1. Bi2 Pb2 Te5 in Cm, #8, Sn dopant on a Bi site (Sn_Bi) (site 2 of 2), on 1 of 8 sublattice sites: r2SCAN substitutional energy 0.28 eV
2. Al4 Mo1 Ti1 in Amm2, #38, Si dopant on an Al site (Si_Al) (site 3 of 4), on 1 of 24 sublattice sites: r2SCAN+rVV10 (remark: doubtful: it includes the strain energy of another functional's geometry) substitutional energy 0.11 eV
3. Mg2 S1 Te3 Zn2(010) in Cm, #8, d_slab = 8.5 Å: PET-OMAD-S (machine-learned potential) γ_surf 0.28 J/m2
4. Al1 As3 Ga2(11-20) in P3m1, #156, d_slab = 8.1 Å: SCAN theoretical direct gap Eg,dir 1.583 eV